DFT-PBEsol gives Sc4As3Te (Cmmm) a volume of 20.9 Å3/atom. PET-OMat-S (machine-learned potential) gives La2LuAlO6 (R-3) (remark: without LO-TO splitting) a highest phonon wavenumber at q = 0 (without LO–TO splitting) of 679 cm-1. DFT-PBEsol gives Ti2WNi (Fm-3m) (+0.5% uniaxial strain along [001]) a lowest optical phonon frequency at Γ (imaginary shown as negative) of 187.9 cm-1. PET-OMAD-S (machine-learned potential) gives Lu2AuCuGe2 (P3m1) a B0 of 100 GPa. DFT (r2SCAN) gives In5P2As2Sb (R3m) a volume of 28.7 Å3/atom. AM05 gives ZnPd5As (P4/mmm) a calculated bandgap energy of 0.00 eV. r2SCAN+SOC gives Be2Zn2TeSe3 (Pm) (-1% biaxial strain in the (100) plane) an energy relative to the unstrained structure of 1.996 meV/atom and a mean in-plane stress (negative in compression) of -1.530 GPa. DFT-PBEsol gives In2Ga3AlN6 (P3m1) a formation energy from the elements of -0.46 eV per atom. AFQMC gives ordered Cd0.5Mg0.5S (P4/mmm) a cohesive energy of the solid of 3.350 eV per atom. MS1 predicts that CaCuF6 (R-3) has a net spin moment of 0.12 μB per atom. SOGGA gives Ca2PdAu (Fm-3m) (remark: without LO-TO splitting) a highest phonon wavenumber at q = 0 (without LO–TO splitting) of 219 cm-1. CHGNet 0.3.0 (machine-learned potential) gives Ba2RuZnO6 (Fm-3m) (+1% uniaxial strain parallel to [111]) (remark: not the ground state; without LO-TO splitting) a highest phonon wavenumber at q = 0 (without LO–TO splitting) of 659 cm-1.